Computed values

compound, space group, case, theory, remark, surface energy [J/m2]
Rh6VMg5(010) surface, Cmmm, 19.4 Å film, rev-vdW-DF2, doubtful: it includes the strain energy of another functional's geometry, 1.61
Cr2Zr2HfN5(001) surface, C2/m, 9.8 Å film, PBEsol, -, 1.79
cubic zirconium nitride(001) surface, -, 20.5 Å film, SevenNet-0 (machine-learned potential), -, 1.10
Bi2Sc4O(100) surface, I4/mmm, 6.4 Å film, HSE06, doubtful: it includes the strain energy of another functional's geometry, 0.95
AlIn2Sb3(100) surface, Pmmn, 7.5 Å film, LDA, doubtful: it includes the strain energy of another functional's geometry, 0.60
La2ZnRhO6, P21/c, "(010) surface, 11.3 Å film", r²SCAN, -, 1.31
GaNiRuV(100) surface, I-4m2, 7.6 Å film, r²SCAN, -, 2.51
W8Nb(100) surface, I4/mmm, 4.8 Å film, HSE06, doubtful: it includes the strain energy of another functional's geometry, 4.76
LaCsSTe(11-20) surface, R3m, 8.9 Å film, HSE06, -, 0.40
cesium magnesium bromide(10-10) surface, P6_3/mmc, 19.6 Å film, HSE06, -, 0.08
RhPt4, R-3m, "(0001) surface, 11.2 Å film", SOGGA, doubtful: it includes the strain energy of another functional's geometry, 1.92
YAu2In, P63/mmc, "(10-10) surface, 12.2 Å film", LDA, doubtful: it includes the strain energy of another functional's geometry, 1.71
RhPt8Pd2, C2/m, "(100) surface, 13.6 Å film", r²SCAN+SOC, doubtful: it includes the strain energy of another functional's geometry, 1.95
NiPt2Ti3Ge3(100) surface, Imm2, 8.2 Å film, PBEsol, -, 2.20
CuRh5(110) surface, C2/m, 10.2 Å film, AM05, doubtful: it includes the strain energy of another functional's geometry, 2.88
Al5Ni2Co2Ir(110) surface, P4mm, 4.1 Å film, r²SCAN+rVV10, doubtful: it includes the strain energy of another functional's geometry, 2.28
Mg2Pb2SnS5, R3m, "(11-20) surface, 3.9 Å film", r²SCAN, -, 0.19
ZnLiFrPo2(100) surface, I-4m2, 9.1 Å film, r²SCAN+D3(BJ)-ATM, doubtful: it includes the strain energy of another functional's geometry, 0.36
BiInAu(11-20) surface, P3m1, 9.4 Å film, BEEF-vdW, doubtful: it includes the strain energy of another functional's geometry, 0.40
Fe4TmSi2(100) surface, P4_2/mnm, 6.9 Å film, PBEsol, -, 2.45
Al3NiPtRu(110) surface, P4mm, 6.4 Å film, r²SCAN+rVV10, doubtful: it includes the strain energy of another functional's geometry, 1.98
AlInZr2(110) surface, Pmmm, 10.0 Å film, AM05, -, 1.59
VLiF6(100) surface, C2/m, 11.3 Å film, PBEsol, -, 0.08
CdMgS2(010) surface, Pna2_1, 4.1 Å film, TPSS, doubtful: it includes the strain energy of another functional's geometry, 0.38
Zn2AgY3(101) surface, P4/mmm, 6.7 Å film, r²SCAN+D3(BJ)-ATM, -, 1.56
Al3GaN2P2(010) surface, Cm, 5.2 Å film, PBEsol, -, 0.79
InBaP(100) surface, Pnma, 15.2 Å film, PBEsol, -, 0.82
B-tantala(001) surface, -, 13.4 Å film, LDA, doubtful: it includes the strain energy of another functional's geometry, 1.91
AlGa4Sb5(100) surface, I-4, 4.8 Å film, PET-OMAD-S (machine-learned potential), -, 0.77
InRh2Ba(10-10) surface, R-3m, 6.7 Å film, r²SCAN, -, 1.17
Hf3RhCu2, P4/mmm, "(110) surface, 9.2 Å film", HSE06, doubtful: it includes the strain energy of another functional's geometry, 1.72
Al3InP2As2(11-20) surface, R3m, 10.0 Å film, vdW-DF3-opt1, doubtful: it includes the strain energy of another functional's geometry, 0.88